1. gallium(III) phosphide (GaP), titanium atom occupying a gallium lattice site, charge -1, spin 1, about Td symmetry, nucleus: P with 4 Ga at 2.35 to 2.36 Å, 5.97 Å from the atom with the most spin, mean of 12 alike: HSE06 hybrid DFT (remark: the isotropic part lacks core polarization) principal ³¹P hyperfine value (smallest in size) 2.62 MHz, principal ³¹P hyperfine value (middle in size) 2.68 MHz, principal ³¹P hyperfine value (largest in size) 3.82 MHz